DFT results

When NbO<sub>2</sub>F (space group #9) is calculated with DFT-r2SCAN, the electronic permittivity is 4.28.
We ran DFT-r2SCAN on HfTl<sub>2</sub>Se<sub>3</sub> (space group #12) and found that its electronic permittivity is 9.94.
When cubic perovskite BaSiO<sub>3</sub> is calculated with DFT-HSE06, the electronic permittivity is 4.11, the lowest optical vibration at Γ is -70 cm⁻¹ and the highest vibration at Γ, with the longitudinal shift is 679 cm⁻¹.
We ran DFT-r2SCAN on BeGe2F6 (space group C2) and found that its electronic permittivity is 2.54.